| crystal | method | remark | result |
|---|---|---|---|
| I41/amd YSi2(001) on Fm-3m CaS(100), fit 2 | r²SCAN+rVV10 | this method failed a lab check: work of separation | work of separation 0.525 J m⁻² |
| hexagonal Ru(0001) on cubic NaI(100) | r²SCAN+rVV10 | this method failed a lab check: work of separation | work of separation 0.653 J m⁻² |
| cubic Co(111) on rhombohedral B(101̄1) | r²SCAN+rVV10 | this method failed a lab check: work of separation | work of separation 4.42 J m⁻² |
| tetragonal NiF₂(100) on monoclinic GdNbO₄(010) | r²SCAN+rVV10 | - | work of separation 1.60 J m⁻²; smallest cross-interface atomic separation 2.02 Å; interfacial dipole energy 1.30 eV |
| cubic CuBr(110) on tetragonal CuGaSe₂(101), coincidence cell 2 | r²SCAN+rVV10 | - | work of separation 0.282 J m⁻²; smallest cross-interface atomic separation 2.34 Å; interfacial dipole energy 0.0616 eV |
| cubic LiI(100) on rhombohedral GaBO₃(101̄1) | r²SCAN+rVV10 | - | work of separation 0.605 J m⁻²; smallest cross-interface atomic separation 1.87 Å; interfacial dipole energy 0.442 eV |
| tetragonal MgF₂(101) on orthorhombic Te₂SO₇(110), coincidence cell 2 | r²SCAN+rVV10 | - | work of separation 0.620 J m⁻²; smallest cross-interface atomic separation 1.99 Å; interfacial dipole energy -0.0982 eV |
| cubic GaAs(110) on cubic Ge(110), coincidence cell 2 | r²SCAN+rVV10 | - | work of separation 1.54 J m⁻²; smallest cross-interface atomic separation 2.45 Å; interfacial dipole energy 0.0341 eV |
| hexagonal CdS(101̄0) on tetragonal SrWO₄(101) | r²SCAN+rVV10 | - | work of separation 0.660 J m⁻²; smallest cross-interface atomic separation 2.28 Å; interfacial dipole energy 1.86 eV |
| cubic Ca(111) on hexagonal SrAg₅(0001) | r²SCAN+rVV10 | - | work of separation 1.76 J m⁻²; smallest cross-interface atomic separation 2.85 Å; Φ(Ca) − Φ(SrAg₅) -0.934 eV |
| cubic ZnS(110) on monoclinic Y₂MoO₆(100) | r²SCAN+rVV10 | - | work of separation 0.517 J m⁻²; smallest cross-interface atomic separation 2.02 Å; interfacial dipole energy 0.844 eV |
| hexagonal Si₃N₄(112̄0) on cubic BaO(100), coincidence cell 2 | r²SCAN+rVV10 | - | work of separation 2.90 J m⁻²; smallest cross-interface atomic separation 1.63 Å; interfacial dipole energy 2.35 eV |
| cubic Lu₂O₃(100) on cubic BaS(100) | r²SCAN+rVV10 | - | work of separation 1.38 J m⁻²; smallest cross-interface atomic separation 2.45 Å; interfacial dipole energy -0.613 eV |
| tetragonal ZrO₂(100) on rhombohedral TeO₃(112̄0), coincidence cell 2 | r²SCAN+rVV10 | - | work of separation 1.86 J m⁻²; smallest cross-interface atomic separation 1.84 Å; interfacial dipole energy -1.69 eV |
| cubic TmTl(100) on cubic LiCl(100), coincidence cell 2 | r²SCAN+rVV10 | this method failed a lab check: work of separation | work of separation 0.901 J m⁻² |
| tetragonal CuAlS₂(110) on tetragonal Si₃Ge(112) [diamond structure (110)] | r²SCAN+rVV10 | - | work of separation 1.90 J m⁻²; smallest cross-interface atomic separation 2.25 Å; interfacial dipole energy -0.202 eV |
| I4/mcm Ni2B(101) on Fm-3m CaO(100) | r²SCAN+rVV10 | this method failed a lab check: work of separation | work of separation 1.52 J m⁻² |
| Fm-3m TiC(100) on P6/mmm TaB2(10-11), fit 3 | r²SCAN+rVV10 | - | work of separation 2.54 J m⁻²; smallest cross-interface atomic separation 1.47 Å; Φ(TiC) − Φ(TaB₂) 0.0682 eV |
| orthorhombic Y₄C₅(100) on cubic KH(110) | r²SCAN+rVV10 | this method failed a lab check: work of separation | work of separation 1.03 J m⁻² |
| P42/mnm ZnF2(110) on P63mc ZnO(10-10) | r²SCAN+rVV10 | - | work of separation 1.18 J m⁻²; smallest cross-interface atomic separation 1.94 Å; interfacial dipole energy 1.31 eV |
| Fm-3m MgO(100) on F-43m CdS(100) | r²SCAN+rVV10 | - | work of separation 0.650 J m⁻²; smallest cross-interface atomic separation 2.33 Å; interfacial dipole energy -0.666 eV |
| cubic GaAs(110) on orthorhombic RuSb₂(110) | r²SCAN+rVV10 | - | work of separation 0.737 J m⁻²; smallest cross-interface atomic separation 2.53 Å; interfacial dipole energy 0.325 eV |
| cubic BaF₂(110) on cubic Ca₂Ta₂O₇(110) | r²SCAN+rVV10 | - | work of separation 0.573 J m⁻²; smallest cross-interface atomic separation 2.02 Å; interfacial dipole energy -1.09 eV |
| trigonal SnS₂(0001) on trigonal Hf₂N₂S(0001) | r²SCAN+rVV10 | - | work of separation 0.562 J m⁻²; smallest cross-interface atomic separation 2.88 Å; interfacial dipole energy -0.657 eV |
| cubic CaS(100) on cubic Si(110), coincidence cell 2 | r²SCAN+rVV10 | - | work of separation 0.580 J m⁻²; smallest cross-interface atomic separation 2.30 Å; interfacial dipole energy -2.32 eV |
| cubic TiW(111) [bcc (111)] on hexagonal BN(0001) | r²SCAN+rVV10 | this method failed a lab check: work of separation | work of separation 0.566 J m⁻² |